First-principles data

MgBe2Se3 [Cc] / DFT-PBEsol / static relative permittivity: 8.2
ZrTe2S6 [C2/m], Bi substituting for Te, 1 in 6 / r²SCAN+rVV10 / calculated largest gap near E<sub>F</sub>: 1.103 eV / calculated energy separation between the highest filled and lowest empty states: 0.000 eV
LaCu2Al3 [P6/mmm], neutral Al-on-Cu antisite, 72-atom cell / r²SCAN+SOC / density of states N(E) averaged over approximately E<sub>F</sub> ± 0.4 eV: 0.288 states/eV per atom
CuMg<sub>5</sub>Rh<sub>6</sub> [Immm] / PET-MAD-S 1.6 (machine-learned potential) / min. optical phonon freq. at Γ (imag. as negative): 69.02 cm-1
AsPt<sub>3</sub>Y (100) surface [I4mm], 4.0 Å thick / HISS / calculated energy band gap: 0.00 eV
BaNaO<sub>6</sub>Ta<sub>2</sub> [Cmmm], neutral V<sub>O</sub> (site 2 of 2), cell size N<sub>atoms</sub> = 30 / r²SCAN+D3(BJ) / density of states N(E) averaged over approximately E<sub>F</sub> ± 0.4 eV: 0.216 states/eV per atom
Ag<sub>4</sub>Cu [I4/mmm] / DFT-r2SCAN / a: 2.862 angstrom / cell parameter along the c axis: 19.68 angstrom
AgTa<sub>8</sub> [I4/mmm] / r²SCAN+SOC / density of states N(E) averaged over approximately E<sub>F</sub> ± 0.4 eV: 0.891 states/eV per atom
Ga<sub>2</sub>La<sub>3</sub>Ni<sub>4</sub> [C2/m] / DFT-PBEsol / ΔH<sub>f</sub>: -0.50 eV atom⁻¹
S<sub>2</sub>SnTe<sub>2</sub>Zr, two-dimensional crystal / r²SCAN+rVV10 / work function φ: 5.57 eV
ZrPS [P4/nmm], (100) surface, 5.3 Å film / mBEEF (remark: doubtful: it includes the strain energy of another functional's geometry) / E<sub>surf</sub>: 1.03 J m⁻²
ScZr3Cu4 [P4/mmm], (110) surface, 4.5 Å film / DFT-PBEsol / work function φ: 3.46 eV
MgPb<sub>3</sub>S<sub>2</sub>SeTe [P1] / DFT-HSE06 / calculated energy band gap: 0.88 eV
Fe<sub>3</sub>Ni (0001) surface [R-3m], 5.7 Å thick / PBEsol+SOC / net magnetization: 2.25 Bohr magnetons per atom
P<sub>3</sub>PdSi<sub>2</sub> [Imm2], neutral Si<sub>i</sub>, 30 atoms per supercell, pure elements as reference / PET-OMat-S (machine-learned potential) / defect formation enthalpy ΔH<sub>f</sub>: 2.09 eV
NbRh [Pmma] / PBEsol+DMFT / largest local d moment surviving at long times in the paramagnet: 0.179 Bohr magnetons / largest instantaneous d-shell moment m<sub>inst</sub>: 1.743 Bohr magnetons / mass enhancement m*/m: 1.154